DFT results

PBEsol run on MgZn6O7 (space group I-4m2), Fe substituting for Zn (site 3 of 3), 8.33% Fe (remark: doubtful: the moment doesn't fit the electron count, so bands are partly filled on this k-mesh) finished: calculated max. energy gap near EF = 0.339 eV, calculated energy gap between occupied and unoccupied states = 0.000 eV
PBEsol run on Mg₂Cd₃ZnS₆ (space group P3m1), point defect Ag(Cd) (site 1 of 3), 1 in 12 (remark: doubtful: the moment doesn't fit the electron count, so bands are partly filled on this k-mesh) finished: calculated max. energy gap near EF = 1.421 eV, calculated energy gap between occupied and unoccupied states = 0.000 eV